{"formula": "(101)-oriented α-cristobalite SiO₂ with a single-silanol surface concentration of 4.9 × 10¹⁴ cm⁻²", "case": "C atom (in C3H7Cl2Si; bonded to 2 H and 2 C) of the adsorbed product of the step O-H* + Si(nPr)Cl3 → O-Si(nPr)Cl2* + HCl, surface coverage 0.61 nm⁻²", "xc": "r2SCAN ΔSCF on r2SCAN+rVV10 geometries", "remark": "its lab check passed, but had no case like this; the product may have lower forms", "binding energy Eb of the carbon 1s level with respect to the vacuum level of the surface without adsorbates (calibrated to one measured line) [eV]": 290.41}
{"formula": "Ru(0001), with a quarter layer of O in hcp hollows (2×2)", "case": "C atom (bonded to N and 3 C) of intact adsorbed tBuNH2, coverage 0.99 per nm²", "xc": "PBEsol ΔSCF on r2SCAN+rVV10 geometries", "remark": "its lab check passed, but had no case like this; the hole is probably overscreened in this small cell", "C 1s core-level binding energy relative to EF (calibrated against one experimental peak) [eV]": 286.07}
{"formula": "hydroxylated monoclinic HfO2(-111), with 2.3 terminal OH and 2.3 bridging OH per nm²", "case": "C atom (bonded to 3 F and C; one of 2 alike) of intact adsorbed hexafluoroacetylacetone (enol), coverage 0.76 per nm²", "xc": "HSE06 ΔSCF on r2SCAN+rVV10 geometries", "remark": "its lab check passed, but had no case like this; at best metastable, as a reacted form is lower; a bond of the surface opens", "binding energy Eb of the carbon 1s level with respect to the vacuum level of the surface without adsorbates (calibrated to one measured line) [eV]": 297.78}